reaction Rh(EtCp)(cod)* → Rh(cyclo[CH2CH2CHCHCH2CHCHCH])(EtCp)* + H* on Rh(111) precovered with 1.3 (EtCp) per nm², 1.57 nm² cell, cod: 1,5-cyclooctadiene
functional: rev-vdW-DF2
C-H bond length in the transition state (breaking bond): 1.55 angstrom
magnitude of the imaginary vibrational wavenumber at the saddle point, slab kept rigid: 875 cm^-1
net QTAIM charge on the adsorbate in the transition state: 0.02 e
ZPVE correction to the forward barrier height: -0.13 eV

the reaction Ni(iPr-amd)2* → Ni(CH3CH(CH3)NC(CH3)NC(CH3)CH3)(iPr-amd)* + H* on Al/Ni-terminated NiAl(110) precovered with 7.3 CH3 per nm², 1.64 nm² cell, iPr-amd: N,N'-diisopropylacetamidinate
functional: rev-vdW-DF2
C-H bond length in the transition state (breaking bond): 2.08 angstrom
magnitude of the imaginary vibrational wavenumber at the saddle point, slab kept rigid: 214 cm^-1
net QTAIM charge on the adsorbate in the transition state: -0.17 e
ZPVE correction to the forward barrier height: -0.18 eV

CHCHCCH(O)CH2CH2CC* + O* → CCHCCH(O)CH2CH2CC* + OH* on Ir(100)
functional: rev-vdW-DF2
C-H bond length in the transition state (breaking bond): 1.40 angstrom
TS H···O distance (bond formation): 1.25 angstrom
magnitude of the imaginary vibrational wavenumber at the saddle point, slab kept rigid: 1544 cm^-1
net QTAIM charge on the adsorbate in the transition state: -1.82 e
ZPVE correction to the forward barrier height: -0.16 eV

reaction Ru(CH2CHCH2)2(cod)* → Ru(CH2CHCH2)(CH2CHCH)(cod)* + H* on Ru(0001) precovered with 7.5 CO per nm², 1.59 nm² cell, cod: 1,5-cyclooctadiene
functional: rev-vdW-DF2
C-H bond length in the transition state (breaking bond): 1.67 angstrom
magnitude of the imaginary vibrational wavenumber at the saddle point, slab kept rigid: 777 cm^-1
net QTAIM charge on the adsorbate in the transition state: 0.20 e
ZPVE correction to the forward barrier height: -0.18 eV